DFT results

compound & system & theory & distance from Zr to its nearest bonded O neighbour [angstrom] & longest Zr-O bond distance [angstrom] & distance from surface Zr to the bonded C atom of the adsorbate [angstrom] \\
\hline
surface-hydroxylated m-ZrO2(-111) (4.5 OH_br/nm²) & surface Zr atom (bonded to 6 O, and to C of the adsorbate; 1.6 Å below the adsorbate-free surface's top heavy atom) beside intact adsorbed pyrrole, coverage 0.75 per nm² & r2SCAN+rVV10 & 2.01 & 2.33 & 2.88 \\